Simulation summary

YMgAl in R-3m, No. 166 by PBEsol -> formation enthalpy -0.30 eV atom⁻¹
Hf5Pt3C in P63/mcm, No. 193 by r2SCAN -> formation enthalpy -1.03 eV atom⁻¹
PtAu5In4 in P3m1, No. 156 by PBE -> formation enthalpy -0.22 eV atom⁻¹
La2SnBr2 in R-3m, No. 166 by r2SCAN+rVV10 -> formation enthalpy -1.65 eV atom⁻¹
HfPt2CdSb2 in I-42d, No. 122 by r2SCAN -> formation enthalpy -0.74 eV atom⁻¹
MnFeAs in P-62m by r2SCAN -> formation enthalpy -0.21 eV atom⁻¹
Ba2V3O9 in P21, No. 4 by r2SCAN+U -> formation enthalpy -2.85 eV atom⁻¹
Nb2In2Pb13S3 in P-6m2 by r2SCAN -> formation enthalpy -0.31 eV atom⁻¹
CaRe2Ge2 in I4/mmm, No. 139 by r2SCAN -> formation enthalpy -0.12 eV atom⁻¹
Cd2TiGeO6 in R-3, No. 148 by HSE06 -> formation enthalpy -1.88 eV atom⁻¹
Nb2CS2 in R-3m by r2SCAN+rVV10 -> formation enthalpy -1.05 eV atom⁻¹
K2PdSe2 in Immm, No. 71 by HSEsol -> formation enthalpy -1.06 eV atom⁻¹